compound  symmetry  theory  result
AuPr2P3  Pnma, no. 62  DFT-r2SCAN  unscreened intraband plasma energy 1.38 eV; lowest principal unscreened plasma frequency 0.96 eV; position of the lowest plasmon resonance 15.64 eV; solar absorptance of an opaque sample 55 %; luminous transmittance T_lum for a 10 nm thin film 26 %; hyperbolic bandwidth 0.00 eV
RuHoSi  Pnma, no. 62  DFT-r2SCAN  Ho 5d PDOS per atom integrated over occupied states 2.2; occupied Ho 5d band centre relative to E_F -2.47 eV; Ru 4d PDOS per atom integrated over occupied states 7.5; occupied Ru 4d band centre relative to E_F -2.28 eV; Si 3p PDOS per atom integrated over occupied states 2.8; occupied Si 3p band centre relative to E_F -3.23 eV
Pt2Pd4Mg2P  I4/mmm, no. 139  DFT-r2SCAN  ρ × λ (worst axis) 17.2 ×10⁻¹⁶ Ω m²
FeNaSe2  C2/c, no. 15  DFT-r2SCAN  Na-site V_zz -0.64 ×10²¹ V/m²; EFG asymmetry parameter η at the Na site 0.60; Na NQCC (absolute value) 1.61 MHz; highest nuclear quadrupole resonance frequency of sodium 0.854 MHz; Fe-site V_zz 1.64 ×10²¹ V/m²; EFG asymmetry parameter η at the Fe site 0.79
In2CaCl6  C2/c, no. 15  r2SCAN+rVV10  formation energy -1.75 eV/atom
Pt3PdCs2O6  R-3m, no. 166  DFT-r2SCAN  energy above the convex hull 66 meV per atom; atomization energy per atom 4.13 eV/atom; density 7.96 g/cm³; formation enthalpy with spin-orbit coupling -0.828 eV/atom
ordered In0.25Al0.75BO3  R32, no. 155  DFT-r2SCAN  elastic constant C11 469 GPa; elastic constant C12 178 GPa; elastic constant C13 93.6 GPa; elastic constant C33 290 GPa; elastic constant C44 77.0 GPa; elastic constant C14 19.0 GPa
ZnPt6Mo  P4/mmm, no. 123  DFT-r2SCAN  Mo-site V_zz 0.97 ×10²¹ V/m²; EFG asymmetry parameter η at the Mo site 0.00; Mo NQCC (absolute value) 0.514 MHz; highest nuclear quadrupole resonance frequency of molybdenum 0.154 MHz; Zn-site V_zz 0.13 ×10²¹ V/m²; EFG asymmetry parameter η at the Zn site 0.00